First-principles data

BaNb7O9 in P4/mmm, no. 123, Se_O (site 1 of 4), 1 in 18 by v2-sregTM => density of states within about 0.4 eV of the Fermi level 0.261 states/eV per atom
Cu3Zn in I4/mmm, no. 139 by HSE06 => density of states within about 0.4 eV of the Fermi level 0.226 states/eV per atom